Calculated properties

In experiments on Ti2O3 (R-3c), the formation enthalpy is -1521.9 kJ/mol.
Q: What does r²SCAN+U give for titanium(III) oxide (space group C2/c, #15)?
A: The enthalpy of formation is -3.15 eV atom⁻¹.

As measured, HBO2 (phase not stated) has a refractive index of 1.619 (at 589 nm).
Task: estimate the r²SCAN, of the electrons alone, at long wavelengths result for metaboric acid (space group Cc, #9).
Answer: birefringence δ 0.086 and refractive index 1.641